Within LDA, a (010)-oriented film of MnFe₆Al₅ (thickness ≈ 12 Å, indexed as {110} in the underlying cubic cell) is found to have a work function Φ of 4.74 eV. Within HSE06, VMo₂(001) (I4/mmm) (18.4 Å thick layer) is found to have a work function Φ of 3.91 eV. IrNi₃(110) (P4/mmm) (5.5 Å thick layer) was studied in HISS (remark: doubtful: the cells may be in different spin or electronic states, so their differences needn't come from the stated change), where its work function Φ equals 4.62 eV. Within r2SCAN, Cu₆InSn(112̄0) (P6̄m2) (5.4 Å thick layer) is found to have a work function Φ of 4.43 eV. Within r2SCAN, B19 TiAu(100) (13.8 Å thick layer) is found to have a work function Φ of 4.26 eV. VWMoGe₆(100) (Fmm2) (9.3 Å thick layer) was studied in PBEsol, where its work function Φ equals 4.37 eV. Ta₃W₅(110) (P4/mmm) (4.5 Å thick layer) was studied in HSE06, where its work function Φ equals 4.77 eV. TiTa₂W₂Mo₄(100) (C2/m) (6.4 Å thick layer) was studied in r2SCAN, where its work function Φ equals 4.32 eV. Pd₅AgZn₄(110) (P4/mmm) (8.2 Å thick layer) was studied in HSE06, where its work function Φ equals 4.42 eV. The (11-20) surface of MgLaSc2Pd4 (R-3m) (4.6 Å film) was studied in r2SCAN, where its work function Φ equals 3.11 eV. The (11-20) surface of ScAuIn (P-6m2) (11.6 Å film) was studied in MGGAC, where its work function Φ equals 4.30 eV. ThAsS(100) (P4/nmm) (4.0 Å thick layer) was studied in TM, where its work function Φ equals 4.75 eV.